## clean W(110) vs. methylated amorphous SiO2 as a proxy for SiOCH, with Si-CH3 and OH densities of 2.8 and 1.4 nm⁻², initial uptake of bis(ethylcyclopentadienyl)ruthenium after the inhibitor butanal (100 Pa; a full layer wherever it stays), under 10 Pa of precursor
transition-state theory on optB88-vdW//r²SCAN+rVV10 (no better than guessing on published processes) results
remark: r2SCAN+rVV10 missed its lab check on sticking probabilities; first steps on ideal surfaces, not a film's selectivity; one patch of a glass that a learned potential made; the limits are for a further step that takes 1 s or no time; the slab may have a lower form; this approach missed its lab check on selectivity; uptake on SiOCH may be too high; uptake on W(110) may be too high
lower bound on the orders of magnitude by which uptake is faster on W(110) than on SiOCH at 150 °C: -6.3
maximum log10 ratio of uptake rates, W(110) over SiOCH, at 150 °C (upper bound): -2.6

## polar orthorhombic (Pca21) ZrO2 with Dy on 6.25% of the cation sites and compensating vacancies on 1.56% of the O sites, stress-free, one quasi-random Zr30Dy2O63 cell, uniform polarization reversal with the polar and spacer layers swapping roles
r²SCAN+rVV10 results
mean anion–cation relative displacement: 0.523 Å
average effective charge carried by an anion during switching: -1.97 e

## the gas-phase dissociation AsH2(NHtBu)⁺ → AsH(NHtBu) + H⁺
ωB97M-V//ωB97X-D3(BJ) results
remark: not checked against measurements; the ion is at best metastable
fragmentation energy at 0 K: 8.37 eV

## Si3Ge (P-4m2) doped with bismuth to 7.5×10²⁰ cm⁻³ (6.25% of the germanium sites), ordered-alloy model without spin-orbit coupling, periodic arrangement of neutral dopant atoms, undoped bulk r2SCAN cell dimensions
r2SCAN results
remark: not checked against measurements
Fermi velocity relative to that of the undoped band, corrected for supercell zone folding: 1.01
unfolded spectral weight at the Fermi level: 89 %
contribution of bismuth orbitals to the band on the Fermi surface (FS): 6.2 %
projection of the pristine host band onto the atom the dopant replaces, at the Fermi surface: 1.7 %

## formation of TiCpCl2* + AlH3Cl* from TiCpCl3* + AlH3* on the Al-terminated Al3Ti(110) slab
RPBE//rev-vdW-DF2 results
remark: this method puts whole depositions too far uphill
ΔE_rxn (species adsorbed separately): -0.53 eV

## adsorbed HBr on the hydroxylated (-111) surface of monoclinic ZrO2, with 4.5 bridging OH groups per nm², molecular adsorption, coverage 0.75 nm⁻²
r²SCAN+rVV10 results
remark: at best metastable, as a reacted form is lower in r2SCAN+rVV10
q_ads (Bader, net): 0.03 e
change in vacuum level on adsorption: -0.19 eV

## bare NiAl(110) surface, C atom (bonded to 3 F and C) of intact adsorbed CF3COOH, surface coverage 1.08 nm⁻²
PBEsol ΔSCF on r²SCAN+rVV10 geometries results
remark: not checked against measurements
ΔBE(C 1s) vs. C bonded to 3 F and C in CF3COOH(g) after adding Φ of the adsorbate-free surface: -2.83 eV

## gaseous Os(OH)⁻, anion of: hydroxoosmium
ωB97M-V//ωB97X-D3(BJ) results
multiplicity of the most stable spin state: 5